Computed values

According to r2SCAN, a chemically disordered alloy of Hf0.5Zr0.5 in P6_3/mmc has a ΔHf of 0.0 eV atom⁻¹.